When Si migration by the vacancy mechanism in Ni2Al3 (P-3m1) (on Ni's site, paired with a vacancy of Ni) is calculated with RPBE on r2SCAN geometries (remark: not checked against measurements; the whole cell distorts, so it may depend on the cell's size; an upper bound; activation energies built on it missed their lab check), the migration barrier (in all three dimensions) is 2.57 eV and the top of the highest hop in which the guest moves (above the lowest guest-vacancy pair) is 1.41 eV.